Computed values

Q: What does r²SCAN give for YRu4Sb12 (Im-3)?
A: The average Y Bader charge is 1.76 e, the average Ru Bader charge is -0.54 e and the average Sb Bader charge is 0.03 e.

Task: estimate the r²SCAN result for Nb2Si6W (C222).
Answer: average Nb Bader charge 0.89 e, average W Bader charge 0.21 e and average Si Bader charge -0.33 e

Q: What does r²SCAN+rVV10 give for AuGaLa2Se5 (Cmc21)?
A: The average La Bader charge is 1.84 e, the average Au Bader charge is -0.11 e, the average Ga Bader charge is 1.08 e and the average Se Bader charge is -0.93 e.

Q: What does r²SCAN give for As4Ni3PdTiZr2 (Pm)?
A: The average Zr Bader charge is 1.65 e, the average Ti Bader charge is 1.41 e, the average Ni Bader charge is -0.15 e, the average Pd Bader charge is -0.61 e and the average As Bader charge is -0.91 e.

Q: What does r²SCAN give for Al3Hf2Ir2NiSc (Amm2)?
A: The average Sc Bader charge is 1.59 e, the average Hf Bader charge is 1.67 e, the average Ni Bader charge is -3.04 e, the average Ir Bader charge is -2.99 e and the average Al Bader charge is 1.36 e.

Task: estimate the r²SCAN result for Ca2Pd5Sn3 (Cmc21).
Answer: average Ca Bader charge 1.40 e, average Pd Bader charge -0.72 e and average Sn Bader charge 0.27 e

Task: estimate the r²SCAN result for Al4C5Ti2 (R-3m).
Answer: average Ti Bader charge 1.82 e, average Al Bader charge 2.38 e and average C Bader charge -2.63 e

Q: What does r²SCAN give for Au6CaZn3 (P1)?
A: The average Ca Bader charge is 1.48 e, the average Au Bader charge is -0.49 e and the average Zn Bader charge is 0.48 e.

Q: What does r²SCAN+U give for Li3Ag3CuF8 (C2/m)?
A: The average Li Bader charge is 0.92 e, the average Ag Bader charge is 0.73 e, the average Cu Bader charge is 1.41 e and the average F Bader charge is -0.79 e.

Task: estimate the r²SCAN result for AgCu3Ga4La2 (P-4m2).
Answer: average La Bader charge 1.54 e, average Cu Bader charge -0.53 e, average Ag Bader charge -0.60 e and average Ga Bader charge -0.22 e

Q: What does r²SCAN give for Ga7La2Mg12 (P-3)?
A: The average La Bader charge is 1.39 e, the average Mg Bader charge is 1.42 e and the average Ga Bader charge is -2.84 e.

Q: What does r²SCAN give for Ca2Ir3Si5 (C2/c)?
A: The average Ca Bader charge is 1.39 e, the average Ir Bader charge is -1.88 e and the average Si Bader charge is 0.57 e.

Task: estimate the r²SCAN result for BNi3Sr (Imma).
Answer: average Sr Bader charge 1.34 e, average Ni Bader charge -0.31 e and average B Bader charge -0.40 e

Task: estimate the r²SCAN result for FeMn2Pt5 (Cmmm).
Answer: average Mn Bader charge 1.07 e, average Fe Bader charge 0.86 e and average Pt Bader charge -0.60 e

Q: What does r²SCAN+rVV10 give for Cl9Mg2SnTl3 (P-3m1)?
A: The average Tl Bader charge is 0.81 e, the average Mg Bader charge is 1.74 e, the average Sn Bader charge is 1.39 e and the average Cl Bader charge is -0.81 e.

Task: estimate the r²SCAN result for BaO3 (Aea2).
Answer: average Ba Bader charge 1.64 e and average O Bader charge -0.55 e